First-principles data

crystal; space group; theory; remark; ΔH_mix relative to AcOBr (P4/nmm) and AcOCl (P4/nmm) [meV per atom]
Ac2O2BrCl; P4mm, no. 99; LAK; doubtful: it includes the strain energy of another functional's geometry; 5.227